First-principles data

orthorhombic HfPdTi (Pnma, no. 62), at 10 GPa | MACE-MPA-0 (machine-learned potential) | V/N: 17.1 Å³ per atom
monoclinic TaBiV2O10 (Pm, no. 6) | DFT-PBE | formation enthalpy: -1.96 eV/atom